Relaxed structures from a DFT study of a neutral Sb atom on As's site in clean InAs(111)B-2×2

They can include metastable forms and reference structures, such as a clean host or a free molecule. Learned potentials proposed many of the starting structures, and made any amorphous part.

A slab (As71H18In60Sb), relaxed in r2SCAN+rVV10 with the first 45 atoms held:
150
Lattice="14.8993 0 0 7.4496 12.9031 0 0 0 32.5" pbc="T T F"
H 13.459 0.086 6
H 0.794 1.204 6
H 8.095 3.011 6
H 6.009 4.388 6
H 8.244 5.505 6
H 15.544 7.312 6
H 13.459 8.689 6
H 15.694 9.806 6
H 8.095 11.613 6
As 0 0 6.51
As 7.45 4.301 6.51
As 14.899 8.602 6.51
H 7.45 0 7.4
H 3.725 2.151 7.4
H 11.175 2.151 7.4
H 14.899 4.301 7.4
H 3.725 6.452 7.4
H 11.175 6.452 7.4
H 7.45 8.602 7.4
H 11.175 10.753 7.4
H 18.624 10.753 7.4
In 0 0 9.15
In 7.45 0 9.15
In 3.725 2.151 9.15
In 11.175 2.151 9.15
In 7.45 4.301 9.15
In 14.899 4.301 9.15
In 3.725 6.452 9.15
In 11.175 6.452 9.15
In 7.45 8.602 9.15
In 14.899 8.602 9.15
In 11.175 10.753 9.15
In 18.624 10.753 9.15
As 2.483 0 10.028
As 9.933 0 10.028
As 6.208 2.151 10.028
As 13.658 2.151 10.028
As 2.483 4.301 10.028
As 9.933 4.301 10.028
As 6.208 6.452 10.028
As 13.658 6.452 10.028
As 9.933 8.602 10.028
As 17.383 8.602 10.028
As 6.208 10.753 10.028
As 13.658 10.753 10.028
In 9.914 0 12.632
In 17.366 4.302 12.632
In 9.915 8.601 12.631
In 2.457 0.001 12.677
In 13.683 2.142 12.663
In 6.233 2.161 12.662
In 9.907 4.301 12.677
In 6.234 6.442 12.662
In 13.682 6.462 12.662
In 17.355 8.603 12.677
In 13.681 10.742 12.663
In 6.232 10.764 12.663
As 4.971 0.001 13.512
As 12.406 0.002 13.476
As 4.959 4.301 13.476
As 12.421 4.301 13.514
As 4.971 8.602 13.51
As 12.406 8.601 13.476
As 8.697 2.139 13.577
As 1.248 2.162 13.577
As 16.146 6.441 13.575
As 8.698 6.461 13.578
As 8.697 10.742 13.574
As 16.145 10.763 13.577
In 12.414 0.004 16.079
In 4.97 4.302 16.079
In 12.415 8.6 16.078
In 4.98 0.002 16.167
In 8.687 2.141 16.217
In 16.139 2.162 16.218
In 12.43 4.301 16.17
In 16.136 6.442 16.215
In 8.689 6.459 16.218
In 4.98 8.602 16.165
In 8.687 10.743 16.213
In 16.134 10.761 16.218
As 14.861 0 17.019
As 11.198 2.127 17.019
As 3.753 2.179 17.016
As 7.413 4.299 17.031
As 3.749 6.425 17.009
As 11.2 6.476 17.019
As 14.858 8.6 17.027
As 11.2 10.726 17.008
As 18.649 10.779 17.008
As 7.442 0 17.139
As 14.893 4.302 17.139
As 7.443 8.601 17.134
In 3.784 2.233 19.648
In 3.774 6.372 19.638
In 11.23 10.677 19.638
In 18.678 10.83 19.637
In 22.253 12.901 19.645
In 11.223 2.08 19.651
In 7.358 4.299 19.66
In 11.227 6.525 19.651
In 14.797 8.599 19.656
In 7.447 0 19.799
In 14.899 4.301 19.799
In 7.447 8.602 19.792
As 2.486 0.003 20.144
As 17.38 8.602 20.144
As 9.932 4.304 20.19
As 13.654 2.136 20.677
As 6.207 2.161 20.698
As 2.501 4.302 20.675
As 6.198 6.441 20.676
As 13.651 6.458 20.698
As 9.951 8.606 20.661
As 13.651 10.741 20.689
As 21.102 10.762 20.681
As 17.401 12.9 20.664
In 2.488 0.007 22.689
In 9.928 4.314 22.743
In 17.377 8.604 22.689
In 6.088 6.27 23.348
In 10.152 8.616 23.337
In 17.609 12.896 23.341
In 13.553 1.95 23.351
In 6.101 2.344 23.379
In 2.71 4.304 23.357
In 13.545 6.641 23.379
In 13.542 10.558 23.367
In 20.996 10.947 23.358
As 4.832 0.001 23.891
As 1.313 2.037 23.883
As 8.766 2.248 23.898
As 12.297 4.285 23.902
As 8.738 6.374 23.889
As 16.21 6.569 23.887
As 19.726 8.608 23.882
As 16.204 10.636 23.882
As 8.758 10.877 23.878
As 12.413 -0.001 24.663
As 4.97 4.313 24.669
As 12.4 8.602 24.669
As 3.918 0 26.159
As 1.762 1.249 26.154
As 9.309 2.881 26.192
As 11.475 4.129 26.194
As 16.666 7.359 26.156
As 18.819 8.609 26.153
As 16.661 9.852 26.152
As 9.209 11.66 26.151
Sb 9.209 5.56 26.346

A slab (As71H18In60Sb), relaxed in r2SCAN+rVV10 with the first 45 atoms held:
150
Lattice="14.8993 0 0 7.4496 12.9031 0 0 0 32.5" pbc="T T F"
H 13.459 0.086 6
H 0.794 1.204 6
H 8.095 3.011 6
H 6.009 4.388 6
H 8.244 5.505 6
H 15.544 7.312 6
H 13.459 8.689 6
H 15.694 9.806 6
H 8.095 11.613 6
As 0 0 6.51
As 7.45 4.301 6.51
As 14.899 8.602 6.51
H 7.45 0 7.4
H 3.725 2.151 7.4
H 11.175 2.151 7.4
H 14.899 4.301 7.4
H 3.725 6.452 7.4
H 11.175 6.452 7.4
H 7.45 8.602 7.4
H 11.175 10.753 7.4
H 18.624 10.753 7.4
In 0 0 9.15
In 7.45 0 9.15
In 3.725 2.151 9.15
In 11.175 2.151 9.15
In 7.45 4.301 9.15
In 14.899 4.301 9.15
In 3.725 6.452 9.15
In 11.175 6.452 9.15
In 7.45 8.602 9.15
In 14.899 8.602 9.15
In 11.175 10.753 9.15
In 18.624 10.753 9.15
As 2.483 0 10.028
As 9.933 0 10.028
As 6.208 2.151 10.028
As 13.658 2.151 10.028
As 2.483 4.301 10.028
As 9.933 4.301 10.028
As 6.208 6.452 10.028
As 13.658 6.452 10.028
As 9.933 8.602 10.028
As 17.383 8.602 10.028
As 6.208 10.753 10.028
As 13.658 10.753 10.028
In 9.913 0.001 12.632
In 17.366 4.301 12.632
In 9.914 8.601 12.632
In 2.456 -0.001 12.678
In 13.683 2.143 12.663
In 6.233 2.161 12.662
In 9.906 4.302 12.678
In 6.234 6.442 12.662
In 13.682 6.462 12.662
In 17.357 8.603 12.678
In 13.681 10.742 12.663
In 6.233 10.762 12.662
As 4.971 0 13.511
As 12.407 0 13.47
As 4.959 4.302 13.475
As 12.42 4.303 13.514
As 4.973 8.602 13.514
As 12.406 8.601 13.475
As 8.696 2.141 13.577
As 1.248 2.162 13.576
As 16.146 6.441 13.574
As 8.697 6.462 13.581
As 8.696 10.74 13.577
As 16.146 10.763 13.576
In 12.417 -0.001 16.071
In 4.973 4.303 16.078
In 12.413 8.598 16.078
In 4.98 0.002 16.166
In 8.685 2.145 16.218
In 16.138 2.161 16.217
In 12.427 4.305 16.17
In 16.135 6.442 16.214
In 8.688 6.461 16.223
In 4.984 8.601 16.17
In 8.686 10.739 16.218
In 16.135 10.762 16.217
As 11.2 2.123 17.004
As 3.753 2.18 17.012
As 7.412 4.303 17.039
As 3.749 6.424 17.007
As 11.198 6.478 17.028
As 14.857 8.601 17.023
As 11.2 10.727 17.007
As 18.651 10.779 17.007
As 22.31 12.901 17.019
As 7.443 0.002 17.137
As 14.891 4.302 17.137
As 7.445 8.599 17.152
In 14.805 -0.001 19.645
In 11.23 2.067 19.632
In 3.783 2.236 19.643
In 3.777 6.374 19.635
In 11.227 10.675 19.635
In 18.677 10.83 19.636
In 7.356 4.304 19.672
In 11.224 6.53 19.663
In 14.795 8.6 19.651
In 7.45 0.002 19.796
In 14.894 4.3 19.796
In 7.45 8.598 19.816
As 2.487 0.005 20.138
As 17.378 8.602 20.138
As 9.939 4.291 20.166
As 13.653 2.134 20.678
As 6.206 2.161 20.697
As 2.497 4.304 20.666
As 6.19 6.439 20.703
As 13.651 6.46 20.697
As 9.957 8.613 20.688
As 13.651 10.745 20.68
As 21.101 10.764 20.683
As 17.403 12.9 20.664
In 2.491 0.031 22.681
In 9.967 4.245 22.713
In 17.355 8.613 22.681
In 2.674 4.296 23.346
In 17.615 12.893 23.342
In 13.551 1.945 23.353
In 6.095 2.351 23.376
In 5.969 6.264 23.38
In 13.542 6.65 23.376
In 10.217 8.715 23.368
In 13.567 10.586 23.357
In 20.994 10.951 23.357
As 4.833 0.01 23.885
As 1.298 2.04 23.881
As 8.765 2.227 23.899
As 12.315 4.277 23.904
As 16.201 6.573 23.881
As 19.69 8.628 23.888
As 16.21 10.65 23.881
As 8.759 10.918 23.883
Sb 8.742 6.366 24.039
As 4.908 4.277 24.683
As 12.462 8.638 24.683
As 19.864 12.901 24.668
As 3.923 0.021 26.154
As 1.771 1.277 26.152
As 9.317 2.877 26.193
As 11.474 4.123 26.197
As 16.644 7.366 26.151
As 18.794 8.621 26.16
As 16.633 9.858 26.152
As 9.211 11.689 26.156
As 9.327 5.351 26.406

A slab (As71H18In60Sb), relaxed in r2SCAN+rVV10 with the first 45 atoms held:
150
Lattice="14.8993 0 0 7.4496 12.9031 0 0 0 32.5" pbc="T T F"
H 13.459 0.086 6
H 0.794 1.204 6
H 8.095 3.011 6
H 6.009 4.388 6
H 8.244 5.505 6
H 15.544 7.312 6
H 13.459 8.689 6
H 15.694 9.806 6
H 8.095 11.613 6
As 0 0 6.51
As 7.45 4.301 6.51
As 14.899 8.602 6.51
H 7.45 0 7.4
H 3.725 2.151 7.4
H 11.175 2.151 7.4
H 14.899 4.301 7.4
H 3.725 6.452 7.4
H 11.175 6.452 7.4
H 7.45 8.602 7.4
H 11.175 10.753 7.4
H 18.624 10.753 7.4
In 0 0 9.15
In 7.45 0 9.15
In 3.725 2.151 9.15
In 11.175 2.151 9.15
In 7.45 4.301 9.15
In 14.899 4.301 9.15
In 3.725 6.452 9.15
In 11.175 6.452 9.15
In 7.45 8.602 9.15
In 14.899 8.602 9.15
In 11.175 10.753 9.15
In 18.624 10.753 9.15
As 2.483 0 10.028
As 9.933 0 10.028
As 6.208 2.151 10.028
As 13.658 2.151 10.028
As 2.483 4.301 10.028
As 9.933 4.301 10.028
As 6.208 6.452 10.028
As 13.658 6.452 10.028
As 9.933 8.602 10.028
As 17.383 8.602 10.028
As 6.208 10.753 10.028
As 13.658 10.753 10.028
In 9.914 0.001 12.632
In 17.366 4.301 12.632
In 9.914 8.601 12.631
In 2.457 0 12.678
In 13.684 2.142 12.663
In 6.232 2.161 12.663
In 9.907 4.301 12.678
In 6.232 6.442 12.663
In 13.684 6.461 12.663
In 17.356 8.602 12.678
In 13.682 10.745 12.663
In 6.232 10.761 12.663
As 4.971 0.001 13.515
As 12.407 0 13.47
As 4.957 4.301 13.476
As 12.422 4.301 13.513
As 4.971 8.601 13.515
As 12.407 8.602 13.47
As 8.696 2.14 13.578
As 1.249 2.162 13.578
As 16.148 6.44 13.578
As 8.696 6.462 13.577
As 8.696 10.741 13.576
As 16.146 10.764 13.576
In 12.417 0 16.072
In 4.967 4.301 16.08
In 12.417 8.602 16.072
In 4.98 0.003 16.172
In 8.685 2.142 16.219
In 16.139 2.162 16.219
In 12.432 4.301 16.169
In 16.139 6.44 16.219
In 8.685 6.46 16.218
In 4.981 8.599 16.172
In 8.687 10.741 16.217
In 16.137 10.764 16.216
As 14.86 0 17.019
As 11.2 2.122 17.008
As 3.752 2.179 17.021
As 7.409 4.301 17.032
As 3.752 6.422 17.021
As 11.2 6.479 17.008
As 14.86 8.601 17.019
As 11.201 10.725 17.008
As 18.651 10.78 17.008
As 7.444 0 17.142
As 14.893 4.3 17.142
As 7.444 8.601 17.142
In 14.8 0 19.646
In 11.229 2.069 19.638
In 11.228 6.534 19.637
In 14.801 8.601 19.646
In 11.23 10.672 19.637
In 18.68 10.834 19.637
In 3.778 2.231 19.654
In 7.352 4.301 19.663
In 3.779 6.371 19.655
In 7.448 0 19.803
In 14.898 4.3 19.804
In 7.448 8.601 19.804
As 9.937 4.301 20.138
As 17.383 8.604 20.138
As 9.932 12.901 20.138
As 13.65 2.136 20.686
As 6.203 2.161 20.698
As 2.5 4.301 20.686
As 6.203 6.44 20.7
As 13.649 6.464 20.685
As 9.954 8.604 20.671
As 13.652 10.737 20.684
As 21.102 10.766 20.685
As 17.403 12.901 20.671
In 9.948 4.302 22.682
In 17.377 8.614 22.682
In 9.927 12.892 22.682
In 13.531 1.949 23.363
In 6.131 2.288 23.382
In 2.645 4.301 23.373
In 6.128 6.315 23.384
In 13.531 6.653 23.362
In 10.174 8.611 23.351
In 13.546 10.541 23.362
In 20.999 10.964 23.363
In 17.624 12.893 23.351
As 1.286 2.014 23.871
As 8.792 2.255 23.868
As 12.29 4.3 23.883
As 8.79 6.347 23.87
As 16.185 6.588 23.869
As 19.726 8.635 23.874
As 16.205 10.644 23.878
As 8.758 10.862 23.879
As 12.277 12.871 23.87
As 12.415 -0.001 24.683
As 12.414 8.601 24.683
Sb 4.965 4.3 24.925
As 1.765 1.241 26.141
As 9.218 3.052 26.139
As 9.218 5.547 26.139
As 16.657 7.361 26.139
As 18.816 8.608 26.142
As 16.659 9.853 26.147
As 9.216 11.653 26.148
As 11.374 12.897 26.14
As 11.374 4.3 26.151

A slab (As71H18In60Sb), relaxed in r2SCAN+rVV10 with the first 45 atoms held:
150
Lattice="14.8993 0 0 7.4496 12.9031 0 0 0 32.5" pbc="T T F"
H 13.459 0.086 6
H 0.794 1.204 6
H 8.095 3.011 6
H 6.009 4.388 6
H 8.244 5.505 6
H 15.544 7.312 6
H 13.459 8.689 6
H 15.694 9.806 6
H 8.095 11.613 6
As 0 0 6.51
As 7.45 4.301 6.51
As 14.899 8.602 6.51
H 7.45 0 7.4
H 3.725 2.151 7.4
H 11.175 2.151 7.4
H 14.899 4.301 7.4
H 3.725 6.452 7.4
H 11.175 6.452 7.4
H 7.45 8.602 7.4
H 11.175 10.753 7.4
H 18.624 10.753 7.4
In 0 0 9.15
In 7.45 0 9.15
In 3.725 2.151 9.15
In 11.175 2.151 9.15
In 7.45 4.301 9.15
In 14.899 4.301 9.15
In 3.725 6.452 9.15
In 11.175 6.452 9.15
In 7.45 8.602 9.15
In 14.899 8.602 9.15
In 11.175 10.753 9.15
In 18.624 10.753 9.15
As 2.483 0 10.028
As 9.933 0 10.028
As 6.208 2.151 10.028
As 13.658 2.151 10.028
As 2.483 4.301 10.028
As 9.933 4.301 10.028
As 6.208 6.452 10.028
As 13.658 6.452 10.028
As 9.933 8.602 10.028
As 17.383 8.602 10.028
As 6.208 10.753 10.028
As 13.658 10.753 10.028
In 9.914 0.002 12.632
In 17.355 4.301 12.629
In 9.914 8.601 12.632
In 2.457 0 12.679
In 13.682 2.143 12.663
In 6.235 2.161 12.663
In 9.907 4.301 12.68
In 6.235 6.442 12.663
In 13.681 6.46 12.663
In 17.357 8.602 12.679
In 6.238 10.754 12.66
In 13.688 10.752 12.66
As 4.972 0.003 13.518
As 4.949 4.301 13.456
As 12.42 4.301 13.522
As 4.972 8.599 13.519
As 12.412 8.61 13.456
As 19.861 12.895 13.456
As 8.698 2.141 13.585
As 16.145 2.16 13.581
As 16.144 6.442 13.581
As 8.698 6.461 13.585
As 8.7 10.74 13.581
As 16.15 10.765 13.581
In 4.948 4.301 16.052
In 12.427 8.62 16.053
In 19.876 12.886 16.053
In 4.979 0.005 16.176
In 8.687 2.141 16.23
In 16.134 2.157 16.223
In 12.43 4.301 16.183
In 16.134 6.445 16.223
In 8.687 6.461 16.23
In 4.979 8.598 16.176
In 8.692 10.742 16.223
In 16.142 10.763 16.223
As 11.215 2.097 16.996
As 3.747 2.181 17.02
As 7.381 4.301 17.007
As 3.747 6.42 17.02
As 11.215 6.504 16.996
As 14.859 8.606 17.031
As 11.205 10.727 17.02
As 18.655 10.778 17.02
As 22.309 12.898 17.031
As 7.444 -0.001 17.147
As 14.894 4.3 17.147
As 7.444 8.602 17.147
In 11.299 1.95 19.625
In 7.211 4.301 19.633
In 11.298 6.653 19.624
In 3.756 2.229 19.653
In 3.756 6.373 19.653
In 14.814 8.62 19.661
In 11.238 10.693 19.653
In 18.688 10.813 19.653
In 22.264 12.884 19.662
In 7.453 0.007 19.806
In 14.89 4.3 19.807
In 7.453 8.594 19.806
Sb 9.933 4.301 20.118
As 2.484 0 20.16
As 17.383 8.602 20.16
As 6.168 2.141 20.711
As 13.687 2.118 20.712
As 2.491 4.301 20.687
As 6.167 6.46 20.712
As 13.687 6.482 20.711
As 9.951 8.642 20.698
As 13.657 10.749 20.7
As 6.208 10.755 20.7
As 17.401 12.863 20.698
In 2.485 0.001 22.705
In 17.384 8.603 22.705
In 9.935 4.302 22.81
In 10.159 0 23.384
In 13.546 1.958 23.396
In 6.1 2.346 23.394
In 2.706 4.301 23.369
In 6.097 6.259 23.396
In 13.546 6.645 23.394
In 10.158 8.6 23.384
In 13.547 10.561 23.379
In 21 10.944 23.379
As 4.834 0 23.901
As 1.311 2.035 23.9
As 16.211 6.567 23.897
As 19.731 8.604 23.903
As 16.208 10.636 23.898
As 8.761 10.869 23.898
As 8.755 2.256 23.958
As 12.295 4.301 23.963
As 8.753 6.347 23.96
As 4.957 4.301 24.692
As 12.418 8.608 24.692
As 19.868 12.896 24.692
As 1.771 1.247 26.169
As 9.214 3.055 26.232
As 11.371 4.3 26.235
As 9.214 5.547 26.232
As 16.666 7.355 26.167
As 18.819 8.606 26.171
As 16.659 9.846 26.167
As 9.213 11.659 26.168
As 11.374 12.898 26.169

A slab (As71H18In60Sb), relaxed in r2SCAN+rVV10 with the first 45 atoms held:
150
Lattice="14.8993 0 0 7.4496 12.9031 0 0 0 32.5" pbc="T T F"
H 13.459 0.086 6
H 0.794 1.204 6
H 8.095 3.011 6
H 6.009 4.388 6
H 8.244 5.505 6
H 15.544 7.312 6
H 13.459 8.689 6
H 15.694 9.806 6
H 8.095 11.613 6
As 0 0 6.51
As 7.45 4.301 6.51
As 14.899 8.602 6.51
H 7.45 0 7.4
H 3.725 2.151 7.4
H 11.175 2.151 7.4
H 14.899 4.301 7.4
H 3.725 6.452 7.4
H 11.175 6.452 7.4
H 7.45 8.602 7.4
H 11.175 10.753 7.4
H 18.624 10.753 7.4
In 0 0 9.15
In 7.45 0 9.15
In 3.725 2.151 9.15
In 11.175 2.151 9.15
In 7.45 4.301 9.15
In 14.899 4.301 9.15
In 3.725 6.452 9.15
In 11.175 6.452 9.15
In 7.45 8.602 9.15
In 14.899 8.602 9.15
In 11.175 10.753 9.15
In 18.624 10.753 9.15
As 2.483 0 10.028
As 9.933 0 10.028
As 6.208 2.151 10.028
As 13.658 2.151 10.028
As 2.483 4.301 10.028
As 9.933 4.301 10.028
As 6.208 6.452 10.028
As 13.658 6.452 10.028
As 9.933 8.602 10.028
As 17.383 8.602 10.028
As 6.208 10.753 10.028
As 13.658 10.753 10.028
In 17.366 4.301 12.632
In 9.915 8.601 12.632
In 17.368 12.898 12.63
In 2.46 0.006 12.676
In 13.683 2.141 12.664
In 6.232 2.162 12.663
In 9.906 4.302 12.678
In 6.233 6.442 12.664
In 13.675 6.462 12.661
In 17.357 8.603 12.678
In 13.682 10.744 12.664
In 6.231 10.763 12.663
As 4.973 0.002 13.517
As 12.408 0 13.478
As 4.957 4.301 13.479
As 12.42 4.3 13.517
As 4.972 8.602 13.518
As 12.406 8.603 13.478
As 8.7 2.134 13.565
As 1.248 2.164 13.58
As 16.14 6.44 13.565
As 8.696 6.463 13.581
As 8.7 10.747 13.564
As 16.146 10.762 13.58
In 12.419 0.001 16.082
In 4.965 4.298 16.085
In 12.416 8.604 16.082
In 4.984 0.002 16.174
In 8.695 2.128 16.201
In 16.137 2.164 16.221
In 12.43 4.297 16.175
In 16.122 6.441 16.201
In 8.69 6.462 16.224
In 4.979 8.606 16.177
In 8.694 10.754 16.2
In 16.134 10.761 16.222
As 14.863 0.002 17.026
As 11.2 2.12 17.021
As 3.75 2.177 17.025
As 7.421 4.285 17.006
As 3.732 6.425 16.995
As 11.202 6.478 17.019
As 14.858 8.6 17.032
As 11.2 10.729 17.015
As 18.648 10.781 17.019
As 7.446 -0.001 17.147
As 14.891 4.302 17.146
As 7.453 8.618 17.125
In 7.402 4.204 19.625
In 18.57 6.367 19.617
In 11.224 6.534 19.649
In 11.245 10.688 19.646
In 18.681 10.831 19.649
In 14.806 0.022 19.655
In 11.239 2.059 19.654
In 3.78 2.235 19.658
In 14.786 8.605 19.662
In 14.879 4.297 19.809
In 7.509 8.708 19.777
In 14.904 12.884 19.809
As 2.486 0.003 20.152
As 9.962 4.287 20.173
As 17.357 8.62 20.172
As 6.202 2.126 20.709
As 13.651 2.139 20.699
As 17.37 4.284 20.696
As 13.647 6.463 20.697
As 9.984 8.622 20.689
As 13.653 10.739 20.699
As 21.102 10.803 20.702
As 17.403 12.899 20.683
Sb 6.207 6.447 20.762
In 9.917 4.307 22.72
In 17.398 8.59 22.719
In 9.932 12.901 22.697
In 13.544 1.952 23.374
In 6.099 2.339 23.394
In 2.703 4.299 23.384
In 13.548 6.642 23.376
In 10.156 8.597 23.379
In 13.542 10.555 23.374
In 20.995 10.942 23.389
In 17.604 12.901 23.365
In 6.088 6.244 23.588
As 1.305 2.028 23.893
As 8.761 2.263 23.912
As 12.285 4.295 23.887
As 16.208 6.567 23.912
As 16.202 10.636 23.883
As 8.758 10.865 23.89
As 12.279 12.896 23.896
As 8.77 6.329 23.971
As 19.721 8.608 23.973
As 12.409 0 24.685
As 12.418 8.597 24.685
As 4.924 4.23 24.766
As 1.76 1.238 26.162
As 9.253 3.031 26.183
As 11.423 4.253 26.171
As 9.287 5.524 26.22
As 16.625 7.378 26.184
As 18.765 8.655 26.222
As 16.598 9.87 26.168
As 9.209 11.649 26.162
As 11.366 12.894 26.164

A slab (As71H18In60Sb), relaxed in r2SCAN+rVV10 with the first 45 atoms held:
150
Lattice="14.8993 0 0 7.4496 12.9031 0 0 0 32.5" pbc="T T F"
H 13.459 0.086 6
H 0.794 1.204 6
H 8.095 3.011 6
H 6.009 4.388 6
H 8.244 5.505 6
H 15.544 7.312 6
H 13.459 8.689 6
H 15.694 9.806 6
H 8.095 11.613 6
As 0 0 6.51
As 7.45 4.301 6.51
As 14.899 8.602 6.51
H 7.45 0 7.4
H 3.725 2.151 7.4
H 11.175 2.151 7.4
H 14.899 4.301 7.4
H 3.725 6.452 7.4
H 11.175 6.452 7.4
H 7.45 8.602 7.4
H 11.175 10.753 7.4
H 18.624 10.753 7.4
In 0 0 9.15
In 7.45 0 9.15
In 3.725 2.151 9.15
In 11.175 2.151 9.15
In 7.45 4.301 9.15
In 14.899 4.301 9.15
In 3.725 6.452 9.15
In 11.175 6.452 9.15
In 7.45 8.602 9.15
In 14.899 8.602 9.15
In 11.175 10.753 9.15
In 18.624 10.753 9.15
As 2.483 0 10.028
As 9.933 0 10.028
As 6.208 2.151 10.028
As 13.658 2.151 10.028
As 2.483 4.301 10.028
As 9.933 4.301 10.028
As 6.208 6.452 10.028
As 13.658 6.452 10.028
As 9.933 8.602 10.028
As 17.383 8.602 10.028
As 6.208 10.753 10.028
As 13.658 10.753 10.028
In 17.344 4.301 12.624
In 9.923 8.616 12.626
In 17.373 12.89 12.626
In 2.456 0.004 12.68
In 13.68 2.138 12.664
In 6.232 2.157 12.667
In 9.911 4.301 12.682
In 6.232 6.446 12.667
In 13.68 6.465 12.664
In 17.355 8.598 12.68
In 13.687 10.744 12.664
In 6.237 10.762 12.664
As 4.936 4.301 13.444
As 12.423 4.301 13.519
As 4.971 8.603 13.52
As 12.41 8.607 13.483
As 12.421 12.902 13.519
As 19.86 12.899 13.483
As 8.707 2.123 13.558
As 16.142 2.161 13.586
As 16.141 6.441 13.586
As 8.707 6.479 13.558
As 8.699 10.746 13.585
As 16.149 10.759 13.585
In 4.836 4.301 16.037
In 12.434 8.621 16.087
In 19.884 12.885 16.088
In 4.984 0.005 16.176
In 8.751 2.033 16.192
In 16.113 2.155 16.23
In 12.427 4.301 16.176
In 16.113 6.447 16.23
In 8.75 6.569 16.191
In 4.984 8.598 16.176
In 16.145 10.739 16.228
In 8.695 10.766 16.228
As 11.236 2.104 17.032
As 3.718 2.16 17.031
Sb 7.403 4.3 17.048
As 18.617 6.442 17.032
As 11.236 6.497 17.031
As 11.204 10.732 17.027
As 18.654 10.773 17.027
As 14.861 -0.001 17.051
As 14.861 8.602 17.051
As 14.887 4.301 17.155
As 7.445 8.641 17.156
As 14.895 12.864 17.156
In 14.804 0.001 19.68
In 11.227 2.07 19.666
In 3.781 2.234 19.667
In 3.78 6.368 19.667
In 11.227 6.534 19.665
In 14.804 8.601 19.68
In 11.231 10.675 19.659
In 18.68 10.832 19.659
In 7.341 4.301 19.818
In 14.898 4.3 19.818
In 7.455 8.603 19.821
In 14.905 12.901 19.821
As 2.487 0.001 20.171
As 9.943 4.301 20.196
As 17.387 8.602 20.171
As 13.653 2.14 20.712
As 2.501 4.301 20.7
As 13.653 6.46 20.711
As 9.955 8.605 20.697
As 13.652 10.741 20.709
As 21.102 10.763 20.709
As 17.405 12.901 20.697
As 6.189 2.132 20.757
As 6.188 6.469 20.757
In 2.494 -0.001 22.717
In 9.964 4.302 22.739
In 17.392 8.605 22.717
In 10.159 0.002 23.383
In 13.553 1.956 23.392
In 6.095 2.332 23.431
In 2.711 4.301 23.386
In 6.093 6.272 23.431
In 13.554 6.647 23.391
In 10.159 8.598 23.382
In 13.545 10.558 23.389
In 20.997 10.947 23.388
As 1.315 2.032 23.909
As 8.766 2.269 23.918
As 12.305 4.301 23.937
As 8.764 6.333 23.918
As 16.215 6.57 23.907
As 19.729 8.613 23.935
As 16.207 10.64 23.901
As 8.759 10.865 23.899
As 12.28 12.894 23.935
As 12.417 0 24.695
As 4.959 4.301 24.716
As 12.416 8.6 24.695
As 1.755 1.236 26.179
As 9.226 3.055 26.19
As 11.382 4.302 26.201
As 9.226 5.548 26.189
As 16.653 7.365 26.178
As 18.803 8.623 26.197
As 16.641 9.856 26.175
As 9.191 11.647 26.175
As 11.354 12.88 26.197
